{"formula": "tetragonal Ag2 In8 Rh7", "sg": "I4/mmm", "case": "gap: HSE06", "xc": "PBEsol, with independent particles", "thickness for an optical density of 3 at 193 nm [nm]": 49, "film's refractive index n at 193 nm": 2.22, "film's extinction coefficient k at 193 nm": 2.12}
{"formula": "cubic Cd1 O1 Sc3", "sg": "Pm-3m", "xc": "r2SCAN", "net magnetic moment [μB per atom]": 0.00}
{"formula": "hexagonal Hg1 Mo3 Se4 Te2", "sg": "P-6m2", "xc": "r²SCAN+rVV10", "formation energy [eV per atom]": -0.51}
{"formula": "(11-20) hexagonal Hf2 Mo3 Si1 surface", "sg": "P6₃/mmc", "xc": "r2SCAN", "surface energy [J/m²]": 2.47}
{"formula": "cubic Fe3 Pt1", "sg": "Fm-3m", "xc": "r2SCAN", "net magnetic moment [μB per atom]": 2.35, "measured": "Fe3 Pt1 (Cu3Au (L1_2) type, ordered, Pm-3m): saturation moment per atom 2.2 μB (extrapolated to 0 K, magnetization)"}
{"formula": "MgIn4P4Te", "sg": "R3m", "xc": "r²SCAN+rVV10", "density [g/cm³]": 4.55, "energy above competing phases [meV/atom]": 39, "cohesive energy [eV/atom]": 3.36}
{"formula": "tetragonal Al1 N2 Ti1", "sg": "P4/nmm", "xc": "r²SCAN+rVV10", "density [g/cm³]": 4.81, "energy above competing phases [meV/atom]": 138, "cohesive energy [eV/atom]": 6.28, "states at Fermi level [per eV per atom]": 0.17}
{"formula": "orthorhombic As2 Be1 Si1", "sg": "Pmc2₁", "case": "temperature: 300", "xc": "r2SCAN", "lattice thermal conductivity along c at 300 K by the Boltzmann equation in r2SCAN [W/(m K)]": 99.19}